Ba<sub>3</sub>V<sub>2</sub>O<sub>7</sub> [I4/mmm] was studied in HSE06 hybrid DFT, where its calculated smallest direct gap equals 1.82 eV.